Q: What does r²SCAN give for ZrH2 (Fm-3m) (on the lattice of TiH2)?
A: The density of electronic states g(E) within roughly 0.2 eV on either side of the Fermi level is 0.347 states/eV per atom, the average Fermi velocity is 3.215 10⁵ m/s, the stiffness matrix element C11 is 212.6 GPa, the stiffness matrix element C12 is 409.5 GPa and the stiffness matrix element C44 is -93.92 GPa.